Computed values

With GAM, we obtain for intermetallic WTi₄ (space group C2/m) (remark: doubtful: it includes the strain energy of another functional's geometry) a ΔHf of 0.1 eV atom⁻¹.